Simulation summary

Task: estimate the PET-MAD-S 1.6 (machine-learned potential) result for a substitutional Se impurity at the S site (Se_{S}) (next to 1 Mo and 2 Re) in NbMo2ReS8 (#25) (1 in every 16 substituted) (remark: doubtful: it includes the strain energy of another functional's geometry).
Answer: substitution energy 0.3 eV

Q: What does PBEsol+D3(BJ) give for a substitutional Te impurity at the S site (Te_{S}) in a sheet of InBiS (1 in every 12 substituted) (remark: doubtful: it includes the strain energy of another functional's geometry)?
A: The substitution energy is 0.8 eV.

Q: What does PET-OMat-S (machine-learned potential) give for a substitutional Hf impurity at the Zr site (Hf_{Zr}) (site 3 of 3) in ScZr5N6 (#12) (1 in every 15 substituted)?
A: The substitution energy is -0.1 eV.

Q: What does PBEsol give for a substitutional Cu impurity at the Pt site (Cu_{Pt}) in Hf6PtSn (#200) (1 in every 4 substituted)?
A: The substitution energy is 2.4 eV.

Task: estimate the r²SCAN result for a substitutional Ga impurity at the Cu site (Ga_{Cu}) in cupric oxide (#131) (1 in every 16 substituted).
Answer: substitution energy -1.5 eV

Q: What does rVV10 give for a substitutional Sb impurity at the Te site (Sb_{Te}) (site 1 of 3) in W3MoS5Te3 (#156) (1 in every 9 substituted)?
A: The substitution energy is 0.7 eV.

Q: What does HSE06 give for a substitutional N impurity at the O site (N_{O}) in Ra2ScPtO6 (#225) (1 in every 24 substituted) (remark: doubtful: the cells may be in different spin or electronic states, so their differences needn't come from the stated change)?
A: The substitution energy is 3.9 eV.

Q: What does r²SCAN give for a substitutional Ag impurity at the Cu site (Ag_{Cu}) in Y2CuAl3 (#156) (1 in every 4 substituted)?
A: The substitution energy is 0.0 eV.

Q: What does SevenNet-0 (machine-learned potential) give for a substitutional S impurity at the Te site (S_{Te}) in Sc2SbTe (#123) (1 in every 8 substituted)?
A: The substitution energy is -1.0 eV.

Task: estimate the HSE06+D3(BJ) result for a substitutional As impurity at the S site (As_{S}) (site 4 of 4) in TaW3S8 (#44) (1 in every 16 substituted) (remark: doubtful: it includes the strain energy of another functional's geometry).
Answer: substitution energy 2.5 eV

Task: estimate the PBEsol result for a substitutional Ru impurity at the Ir site (Ru_{Ir}) in BaIrNiSi2 (#119) (1 in every 5 substituted).
Answer: substitution energy 0.3 eV

Q: What does r²SCAN give for a substitutional Ga impurity at the Mn site (Ga_{Mn}) in YCuMnTe3 (#63) (1 in every 6 substituted) (remark: doubtful: it includes the strain energy of another functional's geometry)?
A: The substitution energy is 0.7 eV.

Q: What does r²SCAN give for Al substituting for Zn in Pd9CuZn2 (P4/mmm) (1 in 8)?
A: The substitution energy is -1.1 eV.

Task: estimate the HSE06 result for a substitutional Pb impurity at the As site (Pb_{As}) in BaRh2GaAs (#107) (1 in every 5 substituted) (remark: doubtful: it includes the strain energy of another functional's geometry).
Answer: substitution energy 1.7 eV

Task: estimate the r²SCAN result for a substitutional Zn impurity at the Si site (Zn_{Si}) in cadmium silicon phosphide (#122) (1 in every 8 substituted).
Answer: substitution energy 1.9 eV

Q: What does vdW-DF2 give for a substitutional Sb impurity at the Pd site (Sb_{Pd}) in L12 PdCu3 (#221) (1 in every 8 substituted) (remark: doubtful: it includes the strain energy of another functional's geometry)?
A: The substitution energy is 1.4 eV.